Simulation summary

transition-state theory on rev-vdW-DF2//r²SCAN+rVV10 predicts that the reaction O-[C3H9Si]* + TiCl4 → O-TiCl3* + [C3H9Si]Cl at a full inhibitor layer of (dimethylamino)trimethylsilane (bound by SiMe3(NMe2) + H* → SiC3H9* + C2H7N; 3.4 per nm²), less one molecule per cell, on amorphous TiO2 with 4.1 OH per nm² (1.46 nm² cell, gas at 10 Pa) (remark: not checked against measurements; one patch of a glass that a learned potential made; with estimated vibrations) has a log10 of the rate constant of the reaction from the adsorbed state in s⁻¹ (250 °C) of 1.0.

transition-state theory on HSE06-D3(BJ)//r²SCAN+rVV10 predicts that the reaction Ru(tmm)(CO)3 → Ru(tmm)(CO)2* + CO (Ru(tmm)(CO)3 = tricarbonyl(trimethylenemethane)ruthenium) at a full inhibitor layer of octylphosphonic acid (bound by OctPO3H2 + OH* → PC8H18O3* + H2O; 4.1 per nm²), less one molecule per cell, on a-SiO2 (4.1 OH/nm²) (supercell area 1.45 nm², p_gas = 10 Pa) (remark: not checked against measurements; a higher saddle may lie on the way; from a constrained structure, not a true saddle; one patch of a glass that a learned potential made; the reference layer relaxed to a lower form; the slab has a lower form; with estimated vibrations) has a log10 of the rate constant of the reaction from the adsorbed state in s⁻¹ (250 °C) of -11.7.